Computed values

AgAl6 (R-3m), (11-20) surface, 5.7 Å film by DFT (PBEsol) (remark: doubtful) -> average DOS within approximately ±0.2 eV of the Fermi level 0.512 states/eV per atom
Mg6Pt5Ag, (001) film, about 14 Å thick ({101} on the underlying tetragonal axes) by HSE06 hybrid DFT -> average DOS within approximately ±0.2 eV of the Fermi level 0.233 states/eV per atom
Nb₂Ti₂CN₃ (P4/mmm), (110)-oriented surface, thickness t = 6.5 Å by DFT (PBEsol) (remark: doubtful) -> average DOS within approximately ±0.2 eV of the Fermi level 0.475 states/eV per atom
C40 titanium disilicide (P6₂22), (0001)-oriented surface, thickness t = 8.7 Å by TM -> average DOS within approximately ±0.2 eV of the Fermi level 0.457 states/eV per atom
Ir₂Cr, (001) film, ~8 Å thick ({0001} of the parent hexagonal lattice), outermost Ir replaced by Co by DFT (PBEsol) (remark: doubtful) -> average DOS within approximately ±0.2 eV of the Fermi level 1.239 states/eV per atom, degree of spin polarisation around E_F 32.46 %, highest spin moment of any atom 2.633 Bohr magnetons
AlRu₂Si (P4/mmm), (110)-oriented surface, thickness t = 4.1 Å by rVV10 -> average DOS within approximately ±0.2 eV of the Fermi level 1.151 states/eV per atom
Pt8In (I4/mmm), (100) surface, 4.2 Å film by r2SCAN meta-GGA -> average DOS within approximately ±0.2 eV of the Fermi level 1.880 states/eV per atom
Hf5MoRu4 (P4/mmm), (101) surface, 9.5 Å film by DFT (PBEsol) -> average DOS within approximately ±0.2 eV of the Fermi level 0.625 states/eV per atom
AlAu₂Ti (P4/mmm) by DFT (PBEsol) -> average DOS within approximately ±0.2 eV of the Fermi level 0.617 states/eV per atom, Fermi-surface average of v_F 4.945 10⁵ m/s, degree of spin polarisation around E_F 0.50 %, highest spin moment of any atom 0.607 Bohr magnetons
CuSnSb2 (I-42d), (110) surface, 4.3 Å film by DFT (PBEsol) (remark: doubtful) -> average DOS within approximately ±0.2 eV of the Fermi level 0.676 states/eV per atom
Pd5SnTe2 (I4/mmm), sheet, 2 layers by rev-vdW-DF2 -> average DOS within approximately ±0.2 eV of the Fermi level 0.402 states/eV per atom
InAg₂Au₃ (P2/m), (001)-oriented surface, thickness t = 12.8 Å by DFT (PBEsol) (remark: doubtful: the k-mesh, or the interpolation on it, may be too coarse) -> average DOS within approximately ±0.2 eV of the Fermi level 0.261 states/eV per atom
Zn₃Ta (P6₃/mmc), (0001)-oriented surface, thickness t = 15.5 Å by r2SCAN meta-GGA -> average DOS within approximately ±0.2 eV of the Fermi level 0.471 states/eV per atom
Heusler ZrNi2Ga (Fm-3m), (110) surface, 10.7 Å film by rev-vdW-DF2 -> average DOS within approximately ±0.2 eV of the Fermi level 0.666 states/eV per atom
Ca3Pd2Au (Cmmm), (010) surface, 7.4 Å film by HSE06 hybrid DFT -> average DOS within approximately ±0.2 eV of the Fermi level 0.377 states/eV per atom
Co₂CsP₂ (I4/mmm) by optPBE-vdW -> average DOS within approximately ±0.2 eV of the Fermi level 0.447 states/eV per atom